Simulation summary

formula	case	functional	remark	result
B1 MgO with 2 substitutional Zn on the Mg sublattice per 16-formula-unit supercell	one quasi-random cell, stress-free, space group Fmmm	r2SCAN+rVV10	not checked against measurements	O character of the VBM 0.81; Zn character of the VBM 0.17; normalised weight w_O at the conduction band edge 0.48; normalised weight w_Mg at the conduction band edge 0.29; normalised weight w_Zn at the conduction band edge 0.23
anatase-based superlattice with TiO$_2$ and SiO$_2$ layers parallel to the (100) plane	3 and 1 cation planes in turn, stress-free, space group Pmma	r2SCAN+rVV10	not checked against measurements	O character of the VBM 0.97; normalised weight w_Ti at the conduction band edge 0.98
scandium- and phosphorus-doped TiO$_2$ anatase (1 Sc and 1 P in place of titanium in 16 formula units)	lowest arrangement found, stress-free, space group P1	r2SCAN+rVV10	not checked against measurements	O character of the VBM 0.96; normalised weight w_Ti at the conduction band edge 0.97
zinc- and tungsten-doped TiO$_2$ anatase (1 Zn and 1 W in place of titanium in 16 formula units)	lowest arrangement found, stress-free, space group Pmm2	r2SCAN+rVV10	not checked against measurements	O character of the VBM 0.72; Zn character of the VBM 0.20; Ti character of the VBM 0.08; normalised weight w_Ti at the conduction band edge 0.97
B1 MgO in which 2 Mg atoms are replaced by Nb and 6 more by Li, in 16 formula units	lowest arrangement found, stress-free, space group Fmmm	r2SCAN+rVV10	not checked against measurements	O character of the VBM 0.96; normalised weight w_Nb at the conduction band edge 0.71; normalised weight w_O at the conduction band edge 0.27
BaZrO$_3$ (perovskite, 8 f.u. cell, 1 Na in place of Ba, 1 F in place of O)	lowest arrangement found, stress-free, space group Amm2	r2SCAN+rVV10	not checked against measurements	O character of the VBM 0.99; normalised weight w_Zr at the conduction band edge 0.89; normalised weight w_Ba at the conduction band edge 0.06; normalised weight w_O at the conduction band edge 0.05
anatase cell of 12 TiO$_2$ units with B occupying 3 of the Ti sites and 1 of the interstitial sites	lowest arrangement found, stress-free, space group P1	r2SCAN+rVV10	not checked against measurements	O character of the VBM 0.95; normalised weight w_Ti at the conduction band edge 0.91; normalised weight w_O at the conduction band edge 0.08
a (001) superlattice of rock-salt MgO and ZnO	2 and 2 cation planes in turn, stress-free, space group P4/nmm	r2SCAN+rVV10	not checked against measurements	O character of the VBM 0.67; Zn character of the VBM 0.33; normalised weight w_Zn at the conduction band edge 0.48; normalised weight w_O at the conduction band edge 0.44; normalised weight w_Mg at the conduction band edge 0.09